Computed values

r²SCAN+rVV10 run on freestanding (111)-oriented Hf0.5Zr0.5O2 thin film 5 cation layers thick, cut from the ferroelectric orthorhombic Pca2_1 phase, polar axis c, Hf and Zr in alternate planes, at -3% biaxial strain, bare, faces named by its polarization as cut (remark: not checked against measurements) finished: normal stress along the film's 6.93 Å in-plane cell edge for bulk material under identical strain (compression negative) = -12.90 GPa, tension-positive in-plane stress of the strain-matched bulk at right angles to the 6.93 Å cell edge = -14.96 GPa, absolute off-diagonal in-plane stress σxy of the equally strained bulk crystal (x ∥ 6.93 Å lattice vector) = 1.14 GPa